Calculated properties

Lu1 Mg4 Rh4 Sc1 (space group Cmmm)
functional: DFT-r2SCAN
average volume per atom: 17 Å³ per atom

Ca1 Gd2 O3 (space group I4/mmm)
functional: DFT-r2SCAN
average volume per atom: 14 Å³ per atom